SnSiO3 in No. 13 | r2SCAN | splitting of the top two valence bands: 0.00 eV
NbCoNiRh in Pmmm | r2SCAN | computed VBM–CBM gap: 0.0 eV
RuY3Ge3 in No. 12 | r2SCAN | absorptive part ε_2 of the interband dielectric function averaged from 800 to 2500 nm: 27
Lu2CaO4 in No. 227 | r2SCAN | electron density-of-states effective mass: 0.42 m₀ | 300 K effective density of conduction-band states N_C: 6.7e+18 per cm³ | ΔE to next CB: 0.43 eV | valence-band hole effective mass: 3.4 m₀ | hole DOS effective mass: 19 m₀ | effective density of states in the valence band at 300 K: 2e+21 per cm³